DFT results

formula & system & method & remark & lowest-energy charge state over the entire Si0.75Ge0.25 bandgap [e] \\
\hline
an O vacancy near the interface of SiO2 on Si0.75Ge0.25(001) strained to Si & 5.6 Å into the amorphous SiO2 from interface 1, at a site bonded to 2 Si & TASK & one site in one model; shallow levels aren't counted & 0.00 \\
As on Si's site near the interface of pseudomorphic Si0.75Ge0.25 on Si(001) & 2.1 Å into the Si0.75Ge0.25 from interface 1, site bonded to 4 Si & HISS & one site in one model; shallow levels aren't counted & 1 \\